First-principles data

With r²SCAN, we obtain for an O atom (bonded to 2 In and 1 Zn; 3.68 Å from the defect) at an O vacancy (charge 0; the missing O was bonded to 2 In and 1 Zn; nearest metals In at 1.6 Å, In at 1.9 Å, Zn at 3.4 Å, Zn at 3.4 Å and Zn at 3.5 Å) in low-density a-InGaZnO$_{4}$ model with ρ = 5.53 g·cm⁻³ (remark: such values missed their lab check; a learned potential made the glass) a quadrupole coupling C_Q of ¹⁷O of 5.45 MHz and a field-gradient asymmetry η of 0.49.